Computed values

According to HSEsol, BiK₃Cl₆ [No. 14] (nonmagnetic calculation) has a heat of formation of -1.72 eV per atom.
At the r2SCAN level, ThSc₈Nd₇O₂₄ [No. 6] shows a heat of formation of -3.76 eV per atom.
According to r2SCAN, Ga₃₃Co₃₄Zr₃ [No. 83] has a heat of formation of -0.19 eV per atom.
At the r2SCAN level, CoAsS [P213] shows a heat of formation of -0.47 eV per atom.
At the r2SCAN+rVV10 level, Pd₈Rh₉Mn₄Mg₁₂Sr₂ [No. 164] shows a heat of formation of -0.54 eV per atom.
According to r2SCAN, TaHf₆GdO₁₆ [No. 1] has a heat of formation of -3.69 eV per atom.
At the r2SCAN level, θ-TaN [No. 187] shows a heat of formation of -1.33 eV per atom. Experimentally, TaN (hexagonal) has a formation enthalpy of -251 kJ/mol (298 K).
At the r2SCAN level, PbIn₂Ti₃Hf₄B₆N₂ [No. 166] shows a heat of formation of -1.01 eV per atom.